amorphous InGaZnO4 (a-InGaZnO4), O atom (neighbours Ga at 1.85 Å (which has 4 O), Ga at 1.90 Å (4 O), In at 2.20 Å (4 O); 2.97 Å from the defect) at an O vacancy (charge +1; the missing O was bonded to 1 In and 3 Zn; nearest metals Zn at 1.9 Å, Zn at 2.0 Å, In at 2.2 Å, Zn at 2.4 Å and Ga at 3.4 Å) by HSE06 on r²SCAN geometries (remark: not checked against measurements; a learned potential made the glass; it may ionize in a larger cell; this form is never the stable one in HSE06) -> ¹⁷O isotropic hyperfine coupling constant -119 MHz, ¹⁷O hyperfine tensor eigenvalue closest to zero -107 MHz, ¹⁷O hyperfine coupling Ayy (intermediate-magnitude principal value) -108 MHz, largest-magnitude principal value of the ¹⁷O hyperfine tensor -141 MHz